Computed values

Task: estimate the DFT-PBE result for B4 Mo1 Ta3 in Pmm2, #25.
Answer: magnetic moment 0.00 μB per atom

Q: What does r2SCAN+rVV10 give for Bi1 Eu3 O6 in R3, #146?
A: The magnetic moment is 0.00 μB per atom.

Task: estimate the DFT-PBE result for Fe3 Th7 in P63mc, #186.
Answer: magnetic moment 0.00 μB per atom

Task: estimate the HSE06+D3 result for SO3I2Cl in P-1.
Answer: magnetic moment 0.00 μB per atom

Task: estimate the DFT-r2SCAN result for Cu1 Ga1 S4 Zn2 in I-42m, #121.
Answer: magnetic moment 0.00 μB per atom

Q: What does DFT-r2SCAN give for Ce1 N2 Sr1 in Pmm2, #25?
A: The magnetic moment is 0.00 μB per atom.

Q: What does DFT-PBE give for Pb1 S4 Tl2 Zr1 in C2/c, #15?
A: The magnetic moment is 0.00 μB per atom.

Task: estimate the r2SCAN+U result for KCrSnO4 in Pm.
Answer: magnetic moment 0.00 μB per atom

Task: estimate the DFT-r2SCAN result for LaHf2Zn9 in R-3m.
Answer: magnetic moment 0.15 μB per atom

Task: estimate the r2SCAN+rVV10 result for CoTeO4 in P-421m.
Answer: magnetic moment 0.00 μB per atom

Q: What does DFT-r2SCAN give for CoMnS2 in R-3m?
A: The magnetic moment is 0.00 μB per atom.

Task: estimate the DFT-PBE result for CaZn2Ge2 in I4/mmm.
Answer: magnetic moment 0.00 μB per atom

Task: estimate the r2SCAN+rVV10 result for Cs1 Nb1 O6 U1 in P21/c, #14.
Answer: magnetic moment 0.00 μB per atom

Q: What does DFT-PBE give for B4 Mo1 Nb1 in P6/mmm, #191?
A: The magnetic moment is 0.00 μB per atom.

Task: estimate the DFT-PBE result for Cu2 Na2 Se4 Ti1 in Pm, #6.
Answer: magnetic moment 0.00 μB per atom

Q: What does DFT-r2SCAN give for MgMnGe in P4/nmm?
A: The magnetic moment is 0.00 μB per atom.

Q: What does DFT-r2SCAN give for B4 Lu1 Ni1 in Pbam, #55?
A: The magnetic moment is 0.00 μB per atom.

Task: estimate the r2SCAN+U result for Fe3 O12 Ra3 Sr2 in R3, #146.
Answer: magnetic moment 0.00 μB per atom

Q: What does r2SCAN+rVV10 give for Cl7 Nb3 in Cm, #8?
A: The magnetic moment is 0.00 μB per atom.

Task: estimate the DFT-PBE result for MgV2Ga4 in I4/mmm.
Answer: magnetic moment 0.00 μB per atom

Q: What does DFT-r2SCAN give for Ga4 La5 Ni1 in P-1, #2?
A: The magnetic moment is 0.06 μB per atom.

Task: estimate the r2SCAN+rVV10 result for K3 Nb1 O6 in Fmm2, #42.
Answer: magnetic moment 0.00 μB per atom

Q: What does DFT-r2SCAN give for Ba2 Cd11 Pd6 in R-3m, #166?
A: The magnetic moment is 0.00 μB per atom.

Q: What does DFT-r2SCAN give for B1 Gd1 S3 in P-1, #2?
A: The magnetic moment is 1.40 μB per atom.

Q: What does DFT-HSE06 give for Rb1 S2 Y1 in R3m, #160?
A: The magnetic moment is 0.00 μB per atom.

Q: What does r2SCAN+rVV10 give for TiSnS3 in Pnma?
A: The magnetic moment is 0.00 μB per atom.

Q: What does DFT-PBE give for antiperovskite Ca3PbO?
A: The magnetic moment is 0.00 μB per atom.

Task: estimate the DFT-r2SCAN result for Ni3Tl2S2 in R-3m (remark: the magnetic order is undecided).
Answer: magnetic moment 0.06 μB per atom

Task: estimate the r2SCAN+rVV10 result for Ni2 P2 Rb1 in C2/m, #12.
Answer: magnetic moment 0.00 μB per atom

Task: estimate the r2SCAN+rVV10 result for Cu1 Mn2 Na1 O6 in Cm, #8 (remark: the magnetic order is undecided).
Answer: magnetic moment 0.40 μB per atom

Task: estimate the DFT-r2SCAN result for Bi2 Pt1 Ru1 Zr2 in I-42d, #122.
Answer: magnetic moment 0.00 μB per atom

Q: What does DFT-r2SCAN give for K2Zn6O7 in P42/mnm?
A: The magnetic moment is 0.00 μB per atom.